AlB4N5 [#82] ((001) biaxial strain, ε = +3%) was studied in PET-MAD-S 1.6 (machine-learned potential), where its strain energy Es equals 23.91 meV per atom and its mean in-plane stress σ∥ (positive = tensile) equals 18.04 GPa. TiZr2HfO8 [#121] (+2% biaxial (001) strain at constant perpendicular cell length) was studied in r2SCAN+D3(BJ), where its strain energy Es equals 15.51 meV per atom and its mean in-plane stress σ∥ (positive = tensile) equals 10.93 GPa. cubic perovskite CdCsCl3 (+4.5% biaxial (001) strain at constant perpendicular cell length) was studied in r2SCAN, where its strain energy Es equals 24.68 meV per atom and its mean in-plane stress σ∥ (positive = tensile) equals 2.898 GPa. Within r2SCAN, AlScCO [#186] (uniaxial [1-100] strain of +1.6%, laterally clamped) is found to have a strain energy Es of 3.076 meV per atom and a uniaxial stress (tension positive) of 5.497 GPa. Within SCAN, Sc2AlN3 [I4/mmm] (+2.25% uniaxial strain along [001]) is found to have a strain energy Es of 4.979 meV per atom and a uniaxial stress (tension positive) of 6.629 GPa. ScIn2AlN4 [R-3m] (+3.6% biaxial strain in the (0001) plane, other dimensions held) was studied in vdW-DF-cx, where its strain energy Es equals 41.43 meV per atom and its mean in-plane stress σ∥ (positive = tensile) equals 14.79 GPa. Within r2SCAN+D3(BJ), GaInTe2 [#156] ((0001) biaxial strain, ε = +1.2%) is found to have a strain energy Es of 2.250 meV per atom and a mean in-plane stress σ∥ (positive = tensile) of 0.892 GPa. Within r2SCAN, In5NP2As2 [#160] ((0001) biaxial strain, ε = -0.8%) is found to have a strain energy Es of 1.357 meV per atom and a mean in-plane stress σ∥ (positive = tensile) of -1.114 GPa.